Relaxed structures from a DFT study of these cases:
- a 2-atom Bi cluster on hydroxylated monoclinic HfO2(-111), with 2.3 terminal OH and 2.3 bridging OH per nm²
- a single Bi adatom on hydroxylated monoclinic HfO2(-111), with 2.3 terminal OH and 2.3 bridging OH per nm²
- a 3-atom Bi cluster on hydroxylated monoclinic HfO2(-111), with 2.3 terminal OH and 2.3 bridging OH per nm²
- a 4-atom Bi cluster on hydroxylated monoclinic HfO2(-111), with 2.3 terminal OH and 2.3 bridging OH per nm²
- a 5-atom Bi cluster on hydroxylated monoclinic HfO2(-111), with 2.3 terminal OH and 2.3 bridging OH per nm²
- a 6-atom Bi cluster on hydroxylated monoclinic HfO2(-111), with 2.3 terminal OH and 2.3 bridging OH per nm²

They can include metastable forms and reference structures, such as a clean host or a free molecule. Learned potentials proposed many of the starting structures, and made any amorphous part.

A slab (Bi2H12Hf36O78), relaxed in r2SCAN+rVV10 with the first 45 atoms held:
128
Lattice="11.8704 0 0 -4.9449 11.0328 0 0 0 29.8" pbc="T T F"
H 5.752 0.768 2.002
H 0.146 4.445 2.002
H 6.412 8.123 2.002
O 6.536 0.736 2.554
O 0.931 4.414 2.554
O 7.197 8.091 2.554
H 7.313 2.318 2.788
H 1.708 5.995 2.788
H -3.897 9.673 2.788
O 7.826 3.063 3.194
O 2.221 6.74 3.194
O -3.384 10.418 3.194
O 10.59 0.437 3.717
O 4.985 4.115 3.717
O -0.62 7.792 3.717
O 4.18 0.523 3.891
O -1.425 4.201 3.891
O 4.84 7.878 3.891
O 1.743 1.993 4.308
Hf 9.5 2.306 4.263
O 8.008 5.67 4.308
Hf 3.895 5.984 4.263
O 2.403 9.348 4.308
Hf -1.71 9.662 4.263
Hf 6.26 0.164 4.484
O 8.253 0.694 4.527
Hf 3.756 2.563 4.467
Hf 0.655 3.842 4.484
O 2.648 4.372 4.527
Hf -1.849 6.241 4.467
Hf 6.92 7.519 4.484
O -2.957 8.05 4.527
Hf 4.416 9.918 4.467
Hf 0.508 0.409 4.787
Hf 6.773 4.087 4.787
Hf 1.168 7.764 4.787
O 5.818 2.115 5.187
O 0.212 5.793 5.187
O 6.478 9.47 5.187
O -0.556 2.245 5.378
O 5.71 5.923 5.378
O 0.105 9.6 5.378
O 8.502 3.201 5.728
O 2.897 6.879 5.728
O -2.708 10.556 5.728
O 3.702 2.769 6.432
O -1.904 6.447 6.432
O 4.358 10.12 6.441
O 6.618 0.147 6.793
O 1.01 3.829 6.784
O 7.268 7.511 6.798
O 0.206 0.296 6.942
O 6.471 3.977 6.944
O 0.862 7.653 6.937
Hf 5.498 1.978 7.295
Hf -0.112 5.655 7.294
Hf 6.136 9.341 7.314
Hf -0.268 2.278 7.543
Hf 0.388 9.634 7.535
O 4.223 0.415 7.605
O -1.381 4.092 7.606
Hf 5.997 5.958 7.572
O 4.883 7.766 7.63
O 9.63 1.679 7.679
Hf 8.513 3.493 7.748
O 4.022 5.359 7.679
O -1.593 9.036 7.668
Hf -2.696 10.856 7.743
Hf 2.91 7.169 7.756
Hf 8.376 0.114 8.008
Hf 2.758 3.797 7.98
Hf -2.85 7.467 7.977
O 1.772 1.798 8.342
O 8.044 5.474 8.34
O 2.412 9.147 8.351
O 7.241 1.949 8.508
O 1.633 5.633 8.503
O -3.976 9.309 8.522
O 4.547 3.001 8.842
O -1.06 6.68 8.846
O 5.206 10.343 8.884
O -0.272 2.562 9.567
O 5.995 6.196 9.608
O 0.345 9.881 9.572
O 8.808 3.527 9.913
O 3.202 7.208 9.941
O -2.395 10.882 9.904
O 2.419 3.656 10.075
O -3.187 7.337 10.083
O 3.079 11.011 10.097
Hf 1.474 1.699 10.491
Hf 7.738 5.342 10.492
Hf 2.079 9.032 10.476
O 5.59 1.379 10.734
O -0.005 5.076 10.739
Hf -3.625 9.296 10.731
Hf 7.587 1.923 10.804
Hf 4.494 3.209 10.805
Hf 1.994 5.603 10.806
Hf -1.117 6.884 10.808
O 6.246 8.749 10.815
O 0.249 0.109 10.906
Hf 5.151 10.602 10.899
Hf -1.256 3.481 11.032
O 6.511 3.752 10.998
O 0.886 7.449 11.002
Hf -0.61 10.834 11.044
Hf 4.998 7.142 11.12
O 9.66 1.595 11.395
O 4.06 5.211 11.376
O -1.6 8.922 11.419
O 3.257 1.659 11.572
O -2.336 5.342 11.57
O 3.838 9.031 11.569
O 0.42 2.708 12.091
O 6.74 6.317 12.091
O 1.052 10.059 12.094
H 0.938 3.448 12.503
H 1.578 10.81 12.488
H 7.196 6.968 12.645
O 7.306 1.286 12.718
O 1.707 5.021 12.731
O -3.88 8.972 12.819
H 8.086 1.2 13.274
H 2.496 5.016 13.28
H -3.04 8.941 13.292
Bi 4.137 8.435 13.917
Bi 6.337 10.126 14.068

A slab (Bi2H12Hf36O78), relaxed in r2SCAN+rVV10 with the first 45 atoms held:
128
Lattice="11.8704 0 0 -4.9449 11.0328 0 0 0 29.8" pbc="T T F"
H 5.752 0.768 2.002
H 0.146 4.445 2.002
H 6.412 8.123 2.002
O 6.536 0.736 2.554
O 0.931 4.414 2.554
O 7.197 8.091 2.554
H 7.313 2.318 2.788
H 1.708 5.995 2.788
H -3.897 9.673 2.788
O 7.826 3.063 3.194
O 2.221 6.74 3.194
O -3.384 10.418 3.194
O 10.59 0.437 3.717
O 4.985 4.115 3.717
O -0.62 7.792 3.717
O 4.18 0.523 3.891
O -1.425 4.201 3.891
O 4.84 7.878 3.891
O 1.743 1.993 4.308
Hf 9.5 2.306 4.263
O 8.008 5.67 4.308
Hf 3.895 5.984 4.263
O 2.403 9.348 4.308
Hf -1.71 9.662 4.263
Hf 6.26 0.164 4.484
O 8.253 0.694 4.527
Hf 3.756 2.563 4.467
Hf 0.655 3.842 4.484
O 2.648 4.372 4.527
Hf -1.849 6.241 4.467
Hf 6.92 7.519 4.484
O -2.957 8.05 4.527
Hf 4.416 9.918 4.467
Hf 0.508 0.409 4.787
Hf 6.773 4.087 4.787
Hf 1.168 7.764 4.787
O 5.818 2.115 5.187
O 0.212 5.793 5.187
O 6.478 9.47 5.187
O -0.556 2.245 5.378
O 5.71 5.923 5.378
O 0.105 9.6 5.378
O 8.502 3.201 5.728
O 2.897 6.879 5.728
O -2.708 10.556 5.728
O 3.701 2.768 6.434
O -1.907 6.446 6.434
O 4.359 10.125 6.437
O 6.616 0.147 6.791
O 1.007 3.825 6.785
O 7.272 7.505 6.79
O 0.206 0.299 6.941
O 6.471 3.976 6.94
O 0.865 7.655 6.939
Hf 5.493 1.977 7.298
Hf -0.115 5.654 7.296
Hf 6.145 9.336 7.303
Hf -0.269 2.277 7.547
Hf 5.997 5.955 7.547
Hf 0.392 9.633 7.547
O 4.225 0.414 7.615
O -1.382 4.092 7.615
O 4.883 7.768 7.62
O 9.626 1.681 7.681
O 4.021 5.36 7.676
O -1.587 9.037 7.674
Hf -2.697 10.853 7.75
Hf 8.511 3.495 7.752
Hf 2.904 7.172 7.752
Hf 8.366 0.115 7.998
Hf 2.756 3.798 7.984
Hf -2.85 7.472 7.984
O 1.771 1.798 8.352
O 8.034 5.473 8.354
O 2.426 9.149 8.358
O 7.238 1.95 8.507
O 1.629 5.627 8.5
O -3.974 9.307 8.508
O 4.55 3.009 8.847
O -1.059 6.684 8.848
O 5.205 10.349 8.862
O -0.275 2.549 9.575
O 5.987 6.217 9.58
O 0.375 9.892 9.579
O 8.8 3.531 9.922
O 3.192 7.192 9.919
O -2.4 10.884 9.916
O 2.428 3.662 10.084
O -3.185 7.336 10.086
O 3.082 11.01 10.098
Hf 1.472 1.689 10.505
Hf 7.735 5.359 10.51
Hf 2.121 9.032 10.511
O 5.593 1.393 10.736
O -0.013 5.074 10.738
Hf 7.588 1.929 10.808
Hf 4.493 3.213 10.812
Hf 1.982 5.603 10.809
Hf -1.115 6.89 10.812
O 6.257 8.751 10.772
Hf -3.616 9.29 10.777
Hf 5.14 10.565 10.848
O 0.247 0.101 10.969
Hf -1.26 3.474 11.037
O 6.505 3.775 11.005
Hf 4.999 7.146 11.039
O 0.896 7.449 11.008
Hf -0.599 10.828 11.043
O 9.659 1.582 11.394
O 4.057 5.247 11.407
O -1.562 8.925 11.403
O 3.263 1.667 11.572
O -2.345 5.346 11.575
O 3.904 8.995 11.566
O 0.416 2.712 12.092
O 6.68 6.389 12.107
O 1.073 10.067 12.1
H 0.931 3.454 12.508
H 7.194 7.121 12.522
H 1.591 10.812 12.508
O 7.294 1.336 12.73
O 1.693 5.011 12.732
O -3.913 8.772 12.752
H 8.064 1.311 13.305
H 2.467 4.979 13.299
H -3.128 8.773 13.309
Bi 6.148 10.582 14.081
Bi 0.526 0.593 16.125

A slab (Bi2H12Hf36O78), relaxed in r2SCAN+rVV10 with the first 45 atoms held:
128
Lattice="11.8704 0 0 -4.9449 11.0328 0 0 0 29.8" pbc="T T F"
H 5.752 0.768 2.002
H 0.146 4.445 2.002
H 6.412 8.123 2.002
O 6.536 0.736 2.554
O 0.931 4.414 2.554
O 7.197 8.091 2.554
H 7.313 2.318 2.788
H 1.708 5.995 2.788
H -3.897 9.673 2.788
O 7.826 3.063 3.194
O 2.221 6.74 3.194
O -3.384 10.418 3.194
O 10.59 0.437 3.717
O 4.985 4.115 3.717
O -0.62 7.792 3.717
O 4.18 0.523 3.891
O -1.425 4.201 3.891
O 4.84 7.878 3.891
O 1.743 1.993 4.308
Hf 9.5 2.306 4.263
O 8.008 5.67 4.308
Hf 3.895 5.984 4.263
O 2.403 9.348 4.308
Hf -1.71 9.662 4.263
Hf 6.26 0.164 4.484
O 8.253 0.694 4.527
Hf 3.756 2.563 4.467
Hf 0.655 3.842 4.484
O 2.648 4.372 4.527
Hf -1.849 6.241 4.467
Hf 6.92 7.519 4.484
O -2.957 8.05 4.527
Hf 4.416 9.918 4.467
Hf 0.508 0.409 4.787
Hf 6.773 4.087 4.787
Hf 1.168 7.764 4.787
O 5.818 2.115 5.187
O 0.212 5.793 5.187
O 6.478 9.47 5.187
O -0.556 2.245 5.378
O 5.71 5.923 5.378
O 0.105 9.6 5.378
O 8.502 3.201 5.728
O 2.897 6.879 5.728
O -2.708 10.556 5.728
O 3.699 2.77 6.437
O -1.904 6.447 6.434
O 4.359 10.125 6.434
O 6.613 0.15 6.79
O 1.011 3.825 6.791
O 7.274 7.503 6.785
O 0.205 0.3 6.939
O 6.471 3.977 6.941
O 0.867 7.654 6.94
Hf 5.485 1.982 7.304
Hf -0.111 5.655 7.298
Hf 6.151 9.332 7.296
Hf -0.267 2.278 7.547
Hf 5.998 5.955 7.547
Hf 0.392 9.633 7.547
O 4.223 0.412 7.617
O -1.38 4.092 7.611
O 4.883 7.769 7.612
O 9.624 1.682 7.679
Hf 8.514 3.499 7.749
O 4.023 5.358 7.684
O -1.583 9.037 7.678
Hf 2.907 7.171 7.753
Hf -2.7 10.85 7.753
Hf 8.361 0.117 7.983
Hf 2.761 3.792 7.998
Hf -2.848 7.476 7.984
O 1.767 1.793 8.359
O 8.038 5.475 8.352
O 2.431 9.149 8.355
O 7.238 1.953 8.509
O 1.633 5.628 8.508
O -3.976 9.305 8.5
O -1.054 6.683 8.848
O 5.207 10.359 8.848
O 4.545 2.992 8.862
O -0.284 2.541 9.578
O 5.993 6.233 9.573
O 0.385 9.896 9.579
O 8.815 3.529 9.915
O 3.198 7.208 9.923
O -2.411 10.869 9.918
O 2.423 3.657 10.098
O -3.176 7.341 10.083
O 3.081 11.014 10.086
Hf 1.463 1.677 10.511
Hf 7.74 5.368 10.505
Hf 2.132 9.036 10.51
O -0.009 5.072 10.746
O 6.255 8.753 10.744
O 5.6 1.394 10.768
Hf 7.598 1.936 10.772
Hf 4.482 3.21 10.848
Hf 1.987 5.606 10.811
Hf -1.11 6.892 10.813
Hf -3.621 9.281 10.809
Hf 5.153 10.568 10.812
O 0.238 0.096 11.005
Hf -1.257 3.474 11.044
O 6.514 3.78 10.956
Hf 5.008 7.151 11.037
O 0.903 7.453 11.004
Hf -0.604 10.824 11.037
O 9.649 1.569 11.402
O 4.06 5.257 11.394
O -1.544 8.925 11.409
O 3.247 1.639 11.563
O -2.342 5.345 11.572
O 3.922 9.024 11.573
O 0.415 2.711 12.101
O 6.684 6.388 12.092
O 1.077 10.064 12.107
H 0.933 3.455 12.508
H 7.198 7.126 12.513
H 1.588 10.793 12.525
O 1.707 5.01 12.733
O 7.966 8.69 12.733
O 7.297 1.444 12.756
H 8.076 1.455 13.323
H 2.482 4.978 13.301
H -3.124 8.66 13.293
Bi 5.545 3.198 14.076
Bi 6.908 4.171 16.111

A slab (Bi2H12Hf36O78), relaxed in PBEsol with the first 45 atoms held:
128
Lattice="11.8704 0 0 -4.9449 11.0328 0 0 0 29.8" pbc="T T F"
H 5.752 0.768 2.002
H 0.146 4.445 2.002
H 6.412 8.123 2.002
O 6.536 0.736 2.554
O 0.931 4.414 2.554
O 7.197 8.091 2.554
H 7.313 2.318 2.788
H 1.708 5.995 2.788
H -3.897 9.673 2.788
O 7.826 3.063 3.194
O 2.221 6.74 3.194
O -3.384 10.418 3.194
O 10.59 0.437 3.717
O 4.985 4.115 3.717
O -0.62 7.792 3.717
O 4.18 0.523 3.891
O -1.425 4.201 3.891
O 4.84 7.878 3.891
O 1.743 1.993 4.308
Hf 9.5 2.306 4.263
O 8.008 5.67 4.308
Hf 3.895 5.984 4.263
O 2.403 9.348 4.308
Hf -1.71 9.662 4.263
Hf 6.26 0.164 4.484
O 8.253 0.694 4.527
Hf 3.756 2.563 4.467
Hf 0.655 3.842 4.484
O 2.648 4.372 4.527
Hf -1.849 6.241 4.467
Hf 6.92 7.519 4.484
O -2.957 8.05 4.527
Hf 4.416 9.918 4.467
Hf 0.508 0.409 4.787
Hf 6.773 4.087 4.787
Hf 1.168 7.764 4.787
O 5.818 2.115 5.187
O 0.212 5.793 5.187
O 6.478 9.47 5.187
O -0.556 2.245 5.378
O 5.71 5.923 5.378
O 0.105 9.6 5.378
O 8.502 3.201 5.728
O 2.897 6.879 5.728
O -2.708 10.556 5.728
O 3.704 2.774 6.431
O -1.902 6.453 6.431
O 4.359 10.124 6.44
O 6.619 0.152 6.793
O 1.01 3.832 6.784
O 7.268 7.514 6.799
O 0.21 0.298 6.938
O 6.474 3.978 6.942
O 0.865 7.654 6.934
Hf 5.498 1.975 7.288
Hf -0.113 5.652 7.287
Hf 6.135 9.339 7.307
Hf -0.264 2.283 7.541
Hf 0.392 9.639 7.532
O 4.22 0.416 7.592
O -1.384 4.092 7.594
Hf 6.001 5.962 7.572
O 4.88 7.767 7.622
O 9.632 1.683 7.685
Hf 8.509 3.493 7.749
O 4.023 5.364 7.688
O -1.59 9.041 7.676
Hf -2.7 10.858 7.743
Hf 2.905 7.171 7.756
Hf 8.379 0.119 8.009
Hf 2.76 3.803 7.982
Hf -2.848 7.472 7.979
O 1.767 1.801 8.345
O 8.043 5.476 8.342
O 2.405 9.149 8.354
O 7.24 1.948 8.512
O 1.632 5.633 8.505
O -3.976 9.309 8.52
O 4.549 2.999 8.838
O -1.06 6.676 8.84
O 5.211 10.347 8.878
O -0.273 2.577 9.563
O 5.992 6.196 9.605
O 0.344 9.9 9.567
O 8.805 3.527 9.915
O 3.198 7.211 9.941
O -2.399 10.887 9.905
O 2.425 3.664 10.069
O -3.182 7.342 10.079
O 3.085 11.015 10.09
Hf 1.47 1.705 10.494
Hf 7.733 5.344 10.493
Hf 2.07 9.037 10.479
O 5.593 1.393 10.748
O -0.004 5.086 10.748
Hf -3.62 9.304 10.722
Hf 7.591 1.928 10.797
Hf 4.492 3.213 10.799
Hf 1.996 5.61 10.796
Hf -1.122 6.883 10.799
O 6.249 8.759 10.815
O 0.249 0.113 10.923
Hf 5.15 10.6 10.891
Hf -1.251 3.483 11.036
O 6.512 3.756 11.011
O 0.882 7.452 11.006
Hf -0.604 10.839 11.046
Hf 5 7.151 11.116
O 9.66 1.597 11.405
O 4.057 5.222 11.387
O -1.602 8.929 11.423
O 3.26 1.668 11.561
O -2.334 5.345 11.559
O 3.841 9.034 11.559
O 0.43 2.73 12.08
O 6.747 6.342 12.085
O 1.06 10.079 12.08
H 0.963 3.514 12.469
H 1.606 10.871 12.455
H 7.217 7.054 12.577
O 7.311 1.209 12.695
O 1.702 4.947 12.707
O -3.875 8.892 12.801
H 8.118 1.086 13.225
H 2.515 4.913 13.239
H -3.009 8.858 13.248
Bi 4.151 8.448 13.915
Bi 6.38 10.076 14.072

A slab (Bi2H12Hf36O78), relaxed in rev-vdW-DF2 with the first 45 atoms held:
128
Lattice="11.8704 0 0 -4.9449 11.0328 0 0 0 29.8" pbc="T T F"
H 5.752 0.768 2.002
H 0.146 4.445 2.002
H 6.412 8.123 2.002
O 6.536 0.736 2.554
O 0.931 4.414 2.554
O 7.197 8.091 2.554
H 7.313 2.318 2.788
H 1.708 5.995 2.788
H -3.897 9.673 2.788
O 7.826 3.063 3.194
O 2.221 6.74 3.194
O -3.384 10.418 3.194
O 10.59 0.437 3.717
O 4.985 4.115 3.717
O -0.62 7.792 3.717
O 4.18 0.523 3.891
O -1.425 4.201 3.891
O 4.84 7.878 3.891
O 1.743 1.993 4.308
Hf 9.5 2.306 4.263
O 8.008 5.67 4.308
Hf 3.895 5.984 4.263
O 2.403 9.348 4.308
Hf -1.71 9.662 4.263
Hf 6.26 0.164 4.484
O 8.253 0.694 4.527
Hf 3.756 2.563 4.467
Hf 0.655 3.842 4.484
O 2.648 4.372 4.527
Hf -1.849 6.241 4.467
Hf 6.92 7.519 4.484
O -2.957 8.05 4.527
Hf 4.416 9.918 4.467
Hf 0.508 0.409 4.787
Hf 6.773 4.087 4.787
Hf 1.168 7.764 4.787
O 5.818 2.115 5.187
O 0.212 5.793 5.187
O 6.478 9.47 5.187
O -0.556 2.245 5.378
O 5.71 5.923 5.378
O 0.105 9.6 5.378
O 8.502 3.201 5.728
O 2.897 6.879 5.728
O -2.708 10.556 5.728
O 3.697 2.77 6.447
O -1.909 6.447 6.447
O 4.354 10.121 6.455
O 6.621 0.147 6.808
O 1.013 3.827 6.799
O 7.272 7.511 6.814
O 0.206 0.293 6.958
O 6.47 3.974 6.96
O 0.862 7.65 6.953
Hf 5.497 1.978 7.31
Hf -0.112 5.653 7.309
Hf 6.137 9.339 7.327
O 4.219 0.413 7.624
Hf -0.266 2.277 7.57
O -1.384 4.089 7.628
Hf 5.999 5.958 7.601
Hf 0.39 9.633 7.56
O 9.629 1.673 7.697
O 4.022 5.353 7.698
O 4.879 7.764 7.651
O -1.593 9.031 7.687
Hf 8.506 3.486 7.768
Hf 2.904 7.162 7.775
Hf -2.702 10.849 7.763
Hf 8.372 0.109 8.039
Hf 2.756 3.791 8.015
Hf -2.851 7.461 8.011
O 1.77 1.793 8.379
O 8.042 5.469 8.377
O 2.413 9.142 8.386
O 7.235 1.943 8.543
O 1.627 5.624 8.538
O -3.981 9.302 8.56
O 4.551 2.993 8.881
O -1.055 6.672 8.882
O 5.213 10.339 8.92
O -0.281 2.55 9.609
O 0.341 9.878 9.61
O 5.985 6.193 9.651
O -2.394 10.875 9.944
O 8.809 3.517 9.954
O 3.202 7.194 9.978
O 2.42 3.65 10.124
O -3.185 7.328 10.131
O 3.077 11.006 10.141
Hf 1.472 1.687 10.544
Hf 7.734 5.335 10.545
Hf 2.083 9.021 10.526
O 5.591 1.371 10.787
O -0.005 5.061 10.788
Hf -3.62 9.289 10.793
Hf 7.588 1.916 10.866
Hf 4.49 3.198 10.857
Hf 1.994 5.595 10.868
Hf -1.118 6.869 10.857
O 6.251 8.741 10.879
Hf 5.145 10.581 10.939
O 0.248 0.1 10.989
Hf -1.259 3.464 11.097
O 6.507 3.748 11.062
O 0.886 7.44 11.067
Hf -0.608 10.819 11.105
Hf 4.992 7.136 11.187
O 9.658 1.579 11.471
O 4.057 5.206 11.457
O -1.593 8.911 11.485
O 3.255 1.648 11.641
O -2.338 5.328 11.638
O 3.841 9.017 11.621
O 0.422 2.697 12.16
O 6.744 6.314 12.16
O 1.059 10.048 12.159
H 0.944 3.453 12.575
H 1.588 10.812 12.559
H 7.215 6.985 12.697
O 7.297 1.28 12.793
O 1.693 5.003 12.803
O -3.856 8.929 12.887
H -2.993 8.89 13.338
H 8.084 1.194 13.356
H 2.485 4.991 13.367
Bi 4.18 8.419 14.076
Bi 6.373 10.116 14.2

A slab (Bi2H12Hf36O78), relaxed in PBEsol with the first 45 atoms held:
128
Lattice="11.8704 0 0 -4.9449 11.0328 0 0 0 29.8" pbc="T T F"
H 5.752 0.768 2.002
H 0.146 4.445 2.002
H 6.412 8.123 2.002
O 6.536 0.736 2.554
O 0.931 4.414 2.554
O 7.197 8.091 2.554
H 7.313 2.318 2.788
H 1.708 5.995 2.788
H -3.897 9.673 2.788
O 7.826 3.063 3.194
O 2.221 6.74 3.194
O -3.384 10.418 3.194
O 10.59 0.437 3.717
O 4.985 4.115 3.717
O -0.62 7.792 3.717
O 4.18 0.523 3.891
O -1.425 4.201 3.891
O 4.84 7.878 3.891
O 1.743 1.993 4.308
Hf 9.5 2.306 4.263
O 8.008 5.67 4.308
Hf 3.895 5.984 4.263
O 2.403 9.348 4.308
Hf -1.71 9.662 4.263
Hf 6.26 0.164 4.484
O 8.253 0.694 4.527
Hf 3.756 2.563 4.467
Hf 0.655 3.842 4.484
O 2.648 4.372 4.527
Hf -1.849 6.241 4.467
Hf 6.92 7.519 4.484
O -2.957 8.05 4.527
Hf 4.416 9.918 4.467
Hf 0.508 0.409 4.787
Hf 6.773 4.087 4.787
Hf 1.168 7.764 4.787
O 5.818 2.115 5.187
O 0.212 5.793 5.187
O 6.478 9.47 5.187
O -0.556 2.245 5.378
O 5.71 5.923 5.378
O 0.105 9.6 5.378
O 8.502 3.201 5.728
O 2.897 6.879 5.728
O -2.708 10.556 5.728
O 3.701 2.775 6.435
O -1.901 6.452 6.433
O 4.361 10.131 6.433
O 6.613 0.154 6.791
O 1.012 3.829 6.791
O 7.274 7.508 6.785
O 0.208 0.301 6.936
O 6.475 3.979 6.938
O 0.871 7.656 6.938
Hf 5.484 1.979 7.297
Hf -0.111 5.652 7.29
Hf 6.15 9.33 7.289
Hf -0.263 2.283 7.545
Hf 6.002 5.96 7.545
Hf 0.397 9.638 7.545
O 4.22 0.413 7.607
O -1.383 4.093 7.601
O 4.88 7.77 7.6
O 9.627 1.686 7.686
O 4.025 5.363 7.691
O -1.582 9.042 7.685
Hf 8.51 3.5 7.75
Hf 2.903 7.173 7.754
Hf -2.704 10.852 7.753
Hf 8.363 0.123 7.987
Hf 2.765 3.798 8.001
Hf -2.845 7.481 7.985
O 1.761 1.797 8.361
O 8.032 5.478 8.352
O 2.426 9.153 8.358
O 7.238 1.953 8.509
O 1.633 5.628 8.51
O -3.977 9.306 8.502
O -1.052 6.681 8.842
O 5.207 10.357 8.843
O 4.545 2.99 8.856
O -0.286 2.554 9.574
O 5.993 6.25 9.57
O 0.384 9.908 9.576
O 8.812 3.533 9.916
O 3.196 7.213 9.925
O -2.413 10.875 9.918
O 2.43 3.662 10.093
O -3.17 7.348 10.076
O 3.086 11.022 10.084
Hf 1.458 1.685 10.514
Hf 7.737 5.375 10.506
Hf 2.13 9.042 10.512
O 5.601 1.404 10.77
Hf 7.599 1.946 10.768
Hf 4.481 3.212 10.844
O -0.006 5.085 10.756
Hf 1.991 5.613 10.803
Hf -1.111 6.894 10.804
O 6.257 8.765 10.755
Hf -3.617 9.29 10.796
Hf 5.149 10.57 10.805
O 0.237 0.1 11.012
Hf -1.251 3.478 11.046
O 6.514 3.786 10.961
Hf 5.013 7.154 11.041
O 0.904 7.458 11.015
Hf -0.6 10.828 11.038
O 9.643 1.577 11.412
O 4.058 5.265 11.401
O -1.547 8.933 11.413
O 3.248 1.645 11.556
O -2.338 5.353 11.561
O 3.925 9.031 11.565
O 0.423 2.732 12.088
O 6.696 6.409 12.084
O 1.088 10.089 12.097
H 0.958 3.52 12.473
H 7.227 7.199 12.469
H 1.604 10.862 12.489
O 7.279 1.396 12.746
O 1.707 4.933 12.71
O 7.967 8.614 12.705
H -3.097 8.549 13.242
H 8.077 1.366 13.303
H 2.506 4.859 13.259
Bi 5.421 3.067 14.058
Bi 5.986 3.239 16.62

A slab (Bi2H12Hf36O78), relaxed in rev-vdW-DF2 with the first 45 atoms held:
128
Lattice="11.8704 0 0 -4.9449 11.0328 0 0 0 29.8" pbc="T T F"
H 5.752 0.768 2.002
H 0.146 4.445 2.002
H 6.412 8.123 2.002
O 6.536 0.736 2.554
O 0.931 4.414 2.554
O 7.197 8.091 2.554
H 7.313 2.318 2.788
H 1.708 5.995 2.788
H -3.897 9.673 2.788
O 7.826 3.063 3.194
O 2.221 6.74 3.194
O -3.384 10.418 3.194
O 10.59 0.437 3.717
O 4.985 4.115 3.717
O -0.62 7.792 3.717
O 4.18 0.523 3.891
O -1.425 4.201 3.891
O 4.84 7.878 3.891
O 1.743 1.993 4.308
Hf 9.5 2.306 4.263
O 8.008 5.67 4.308
Hf 3.895 5.984 4.263
O 2.403 9.348 4.308
Hf -1.71 9.662 4.263
Hf 6.26 0.164 4.484
O 8.253 0.694 4.527
Hf 3.756 2.563 4.467
Hf 0.655 3.842 4.484
O 2.648 4.372 4.527
Hf -1.849 6.241 4.467
Hf 6.92 7.519 4.484
O -2.957 8.05 4.527
Hf 4.416 9.918 4.467
Hf 0.508 0.409 4.787
Hf 6.773 4.087 4.787
Hf 1.168 7.764 4.787
O 5.818 2.115 5.187
O 0.212 5.793 5.187
O 6.478 9.47 5.187
O -0.556 2.245 5.378
O 5.71 5.923 5.378
O 0.105 9.6 5.378
O 8.502 3.201 5.728
O 2.897 6.879 5.728
O -2.708 10.556 5.728
O -1.909 6.447 6.449
O 4.355 10.124 6.448
O 3.695 2.77 6.451
O 6.616 0.15 6.806
O 1.014 3.825 6.807
O 7.277 7.503 6.8
O 0.205 0.297 6.955
O 6.472 3.973 6.957
O 0.867 7.651 6.956
Hf 5.484 1.98 7.319
Hf -0.112 5.654 7.313
Hf 6.151 9.331 7.311
O 4.22 0.41 7.641
Hf -0.265 2.278 7.573
O -1.384 4.09 7.635
Hf 6 5.955 7.573
O 4.88 7.767 7.635
Hf 0.395 9.632 7.573
O 9.624 1.676 7.696
O 4.022 5.353 7.701
O -1.584 9.031 7.695
Hf 8.508 3.491 7.77
Hf 2.901 7.164 7.773
Hf -2.706 10.843 7.772
Hf 8.36 0.111 8.019
Hf 2.76 3.787 8.032
Hf -2.85 7.469 8.019
O 1.765 1.789 8.393
O 8.034 5.471 8.387
O 2.428 9.145 8.39
O 7.232 1.945 8.547
O 1.628 5.621 8.544
O -3.981 9.298 8.536
O 4.548 2.987 8.899
O -1.051 6.676 8.886
O 5.212 10.353 8.886
O -0.292 2.532 9.619
O 5.982 6.22 9.615
O 0.376 9.886 9.619
O 8.814 3.521 9.956
O 3.199 7.199 9.963
O -2.41 10.862 9.957
O 2.423 3.649 10.146
O -3.177 7.333 10.131
O 3.081 11.005 10.134
Hf 1.462 1.669 10.561
Hf 7.737 5.358 10.556
Hf 2.131 9.027 10.561
O 5.598 1.382 10.815
Hf 7.596 1.928 10.839
O -0.009 5.061 10.796
O 6.256 8.741 10.795
Hf 4.481 3.197 10.898
Hf 1.987 5.6 10.873
Hf -1.113 6.88 10.864
Hf -3.62 9.274 10.872
Hf 5.15 10.556 10.863
O 6.511 3.772 11.034
O 0.236 0.088 11.071
Hf -1.26 3.459 11.107
Hf 5.006 7.137 11.102
O 0.901 7.446 11.07
Hf -0.606 10.81 11.1
O 9.648 1.559 11.474
O 4.057 5.246 11.466
O -1.548 8.914 11.482
O 3.244 1.628 11.632
O -2.344 5.333 11.641
O 3.92 9.011 11.643
O 0.418 2.701 12.167
O 6.687 6.378 12.16
O 1.081 10.057 12.172
H 0.939 3.458 12.581
H 7.206 7.131 12.583
H 1.598 10.803 12.591
O 7.286 1.409 12.823
O 1.692 4.999 12.807
O 7.956 8.674 12.806
H 8.066 1.413 13.403
H 2.47 4.967 13.388
H -3.13 8.643 13.376
Bi 5.441 3.191 14.213
Bi 6.735 4.187 16.3
